Computed values

Formula	Space group	Case	Method	Result
NbPtRhZn	No. 119	-	r2SCAN	resistivity times mean free path, ρλ (in the basal plane) 36.16 10⁻¹⁶ Ω m²; resistivity times mean free path, ρλ (along c) 15.61 10⁻¹⁶ Ω m²
AlAuNb	No. 187	on the lattice of HfAuAl	GAM	resistivity times mean free path, ρλ (in the basal plane) 17.86 10⁻¹⁶ Ω m²; resistivity times mean free path, ρλ (along c) 18.59 10⁻¹⁶ Ω m²
Cu2YZn3	No. 191	-	PBEsol	resistivity times mean free path, ρλ (in the basal plane) 11.25 10⁻¹⁶ Ω m²; resistivity times mean free path, ρλ (along c) 9.064 10⁻¹⁶ Ω m²; Poisson's ratio (Hill average) 0.284; longitudinal speed of sound in a polycrystal 4.924 km/s; transverse speed of sound in a polycrystal 2.703 km/s; elastic Debye temperature 361.1 K
WCu	P63/mmc	on the lattice of NbCu	PBEsol	resistivity times mean free path, ρλ (in the basal plane) 8.854 10⁻¹⁶ Ω m²; resistivity times mean free path, ρλ (along c) 5.722 10⁻¹⁶ Ω m²
ScYInGa	P4mm	on the lattice of LaYInGa	r2SCAN	resistivity times mean free path, ρλ (in the basal plane) 15.37 10⁻¹⁶ Ω m²; resistivity times mean free path, ρλ (along c) 16.99 10⁻¹⁶ Ω m²
IrMo2Rh	No. 139	-	r2SCAN	resistivity times mean free path, ρλ (in the basal plane) 7.090 10⁻¹⁶ Ω m²; resistivity times mean free path, ρλ (along c) 8.653 10⁻¹⁶ Ω m²
GeTiV	No. 139	-	PBEsol	resistivity times mean free path, ρλ (in the basal plane) 13.22 10⁻¹⁶ Ω m²; resistivity times mean free path, ρλ (along c) 15.64 10⁻¹⁶ Ω m²; Poisson's ratio (Hill average) 0.327
C2NNbZr2	No. 139	-	PBEsol	resistivity times mean free path, ρλ (in the basal plane) 9.995 10⁻¹⁶ Ω m²; resistivity times mean free path, ρλ (along c) 8.929 10⁻¹⁶ Ω m²; Poisson's ratio (Hill average) 0.217; longitudinal speed of sound in a polycrystal 8.390 km/s; transverse speed of sound in a polycrystal 5.043 km/s; elastic Debye temperature 727.2 K